Calculated properties

trigonal In$_3$Co$_2$ [#164], neutral Co vacancy defect (VCo), 30-atom supercell | r2SCAN meta-GGA | avg. 1NN radial relaxation around the defect (+ outward, − inward) -0.017 Å
tetragonal PdRh$_5$Se$_8$ [#119], neutral antisite Se on the Rh sublattice (SeRh) (6-fold site), 28-atom supercell | r2SCAN meta-GGA | avg. 1NN radial relaxation around the defect (+ outward, − inward) 0.120 Å | largest host-atom relaxation distance 0.150 Å
In6N2PAs3 [P1], neutral P-on-N antisite (site 2 of 2), 24-atom cell | r2SCAN meta-GGA | avg. 1NN radial relaxation around the defect (+ outward, − inward) 0.259 Å | largest host-atom relaxation distance 0.415 Å
orthorhombic Al$_2$In$_3$AsSb$_4$ [#44], neutral antisite Sb on the In sublattice (SbIn) (site 3 of 3), 30-atom supercell | r2SCAN meta-GGA | avg. 1NN radial relaxation around the defect (+ outward, − inward) 0.135 Å | largest host-atom relaxation distance 0.147 Å
tetragonal GaZn$_2$Ag$_9$ [#123], neutral antisite Zn on the Ag sublattice (ZnAg) (site 4 of 4), 24-atom supercell | r2SCAN meta-GGA | avg. 1NN radial relaxation around the defect (+ outward, − inward) -0.025 Å | largest host-atom relaxation distance 0.099 Å
monoclinic Pb$_2$YSbO$_6$ [#12], neutral Sb vacancy defect (VSb), 40-atom supercell | r2SCAN meta-GGA | avg. 1NN radial relaxation around the defect (+ outward, − inward) 0.232 Å | largest host-atom relaxation distance 0.744 Å
orthorhombic GeSi$_4$O$_{10}$ [#22], neutral O vacancy defect (VO) (site 1 of 3), 30-atom supercell | HSE06 hybrid DFT | avg. 1NN radial relaxation around the defect (+ outward, − inward) -0.203 Å | largest host-atom relaxation distance 0.313 Å
monoclinic Ga$_6$NP$_3$As$_2$ [#6], neutral antisite Ga on the P sublattice (GaP) (site 3 of 3), 24-atom supercell | r2SCAN meta-GGA | avg. 1NN radial relaxation around the defect (+ outward, − inward) 0.070 Å | largest host-atom relaxation distance 0.119 Å
hexagonal Ta$_5$As$_2$P$_3$ [#187], neutral Ta vacancy defect (VTa) (site 3 of 3), 30-atom supercell | r2SCAN meta-GGA | avg. 1NN radial relaxation around the defect (+ outward, − inward) -0.019 Å | largest host-atom relaxation distance 0.052 Å
AgGeAsO5 [C2/c], neutral As-on-Ge antisite, 32-atom cell | r2SCAN meta-GGA | avg. 1NN radial relaxation around the defect (+ outward, − inward) 0.038 Å | largest host-atom relaxation distance 0.051 Å
TaW4MoN6 [P3m1], neutral W vacancy (site 4 of 4), 48-atom cell | r2SCAN meta-GGA | avg. 1NN radial relaxation around the defect (+ outward, − inward) 0.007 Å | largest host-atom relaxation distance 0.197 Å
trigonal Fe$_3$LaBa$_2$O$_9$ [#164], neutral O vacancy defect (VO) (site 2 of 2), 45-atom supercell | r2SCAN meta-GGA | avg. 1NN radial relaxation around the defect (+ outward, − inward) 0.141 Å | largest host-atom relaxation distance 0.351 Å
tetragonal CuAg$_3$I$_4$ [#121], neutral Ag vacancy defect (VAg) (site 2 of 2), 32-atom supercell | r2SCAN meta-GGA | avg. 1NN radial relaxation around the defect (+ outward, − inward) -0.141 Å | largest host-atom relaxation distance 0.149 Å
tetragonal AlCa$_2$O$_4$ [#139], neutral Al vacancy defect (VAl), 35-atom supercell | r2SCAN meta-GGA | avg. 1NN radial relaxation around the defect (+ outward, − inward) 0.201 Å | largest host-atom relaxation distance 0.592 Å
Co3Ni4Al7 [Pm], neutral Co vacancy (site 2 of 3), 28-atom cell | r2SCAN meta-GGA | avg. 1NN radial relaxation around the defect (+ outward, − inward) -0.065 Å | largest host-atom relaxation distance 0.104 Å
MgBeSi2As4 [I-4], neutral Mg-on-Be antisite, 64-atom cell | r2SCAN meta-GGA | avg. 1NN radial relaxation around the defect (+ outward, − inward) 0.242 Å | largest host-atom relaxation distance 0.243 Å
triclinic Sn$_2$Si$_5$Ge$_7$ [#1], neutral Ge vacancy defect (VGe) (site 7 of 7), 28-atom supercell | r2SCAN meta-GGA | avg. 1NN radial relaxation around the defect (+ outward, − inward) -0.422 Å | largest host-atom relaxation distance 1.273 Å
rhombohedral NiLa$_2$Ba$_2$Te$_2$O$_{12}$ [#148], neutral La vacancy defect (VLa), 38-atom supercell | r2SCAN meta-GGA | avg. 1NN radial relaxation around the defect (+ outward, − inward) 0.168 Å | largest host-atom relaxation distance 0.256 Å
monoclinic Ga$_3$In$_2$PAs$_4$ [#8], neutral In vacancy defect (VIn), 30-atom supercell | r2SCAN meta-GGA | avg. 1NN radial relaxation around the defect (+ outward, − inward) -0.280 Å | largest host-atom relaxation distance 0.351 Å
orthorhombic Al$_{10}$Cu$_2$Mo$_3$W [#65], neutral Al vacancy defect (VAl) (next to 6 Al, 2 Cu, 3 Mo and 1 W), 32-atom supercell | r2SCAN meta-GGA | avg. 1NN radial relaxation around the defect (+ outward, − inward) -0.047 Å | largest host-atom relaxation distance 0.148 Å
In3Ga3SeTe5 [Cm], neutral Ga-on-In antisite (site 1 of 3), 36-atom cell | r2SCAN+D3(BJ) | avg. 1NN radial relaxation around the defect (+ outward, − inward) -0.168 Å | largest host-atom relaxation distance 0.211 Å
hexagonal Ti$_3$C$_2$As [#194], neutral C vacancy defect (VC), 48-atom supercell | r2SCAN meta-GGA | avg. 1NN radial relaxation around the defect (+ outward, − inward) 0.078 Å | largest host-atom relaxation distance 0.086 Å
monoclinic TaTiCrC$_3$ [#8], neutral Ta vacancy defect (VTa) (site 2 of 2), 24-atom supercell | DFT (PBEsol) | avg. 1NN radial relaxation around the defect (+ outward, − inward) -0.016 Å | largest host-atom relaxation distance 0.341 Å
hexagonal GeSi$_5$ [#186], neutral Ge vacancy defect (VGe), 48-atom supercell | DFT (PBEsol) (remark: doubtful: the cells may differ in a second way, such as a distortion that only some of them made, so their differences needn't come from the stated change) | avg. 1NN radial relaxation around the defect (+ outward, − inward) -0.339 Å | largest host-atom relaxation distance 0.401 Å
orthorhombic Al$_5$Sb$_3$Te$_3$ [#25], neutral antisite Te on the Sb sublattice (TeSb) (site 2 of 2), 44-atom supercell | r2SCAN meta-GGA | avg. 1NN radial relaxation around the defect (+ outward, − inward) 0.100 Å | largest host-atom relaxation distance 0.121 Å
KTlCl2 [R-3m], neutral K vacancy, 28-atom cell | r2SCAN meta-GGA | avg. 1NN radial relaxation around the defect (+ outward, − inward) 0.349 Å | largest host-atom relaxation distance 0.361 Å
hexagonal Cr$_2$W$_3$N$_5$ [#187], neutral W vacancy defect (VW) (site 1 of 2), 40-atom supercell | r2SCAN meta-GGA | avg. 1NN radial relaxation around the defect (+ outward, − inward) 0.049 Å | largest host-atom relaxation distance 0.131 Å
rhombohedral Tl$_3$AsSe$_3$ [#160], neutral As vacancy defect (VAs), 28-atom supercell | r2SCAN meta-GGA | avg. 1NN radial relaxation around the defect (+ outward, − inward) -0.233 Å | largest host-atom relaxation distance 0.958 Å
tetragonal AlTa$_4$Ge [#97], neutral Ta vacancy defect (VTa), 24-atom supercell | r2SCAN meta-GGA | avg. 1NN radial relaxation around the defect (+ outward, − inward) -0.010 Å | largest host-atom relaxation distance 0.239 Å
trigonal MoTaS$_3$Se [#156], neutral Mo vacancy defect (VMo) (next to 3 S and 3 Se), 36-atom supercell | r2SCAN+rVV10 | avg. 1NN radial relaxation around the defect (+ outward, − inward) 0.055 Å | largest host-atom relaxation distance 0.204 Å
rhombohedral Bi$_2$InTe$_4$ [#166], neutral Te vacancy defect (VTe) (3-fold site), 28-atom supercell | r2SCAN+D3(BJ) | avg. 1NN radial relaxation around the defect (+ outward, − inward) -0.118 Å | largest host-atom relaxation distance 0.141 Å
V2NiAu [P4/mmm], neutral V vacancy, 32-atom cell | r2SCAN meta-GGA | avg. 1NN radial relaxation around the defect (+ outward, − inward) 0.001 Å | largest host-atom relaxation distance 0.072 Å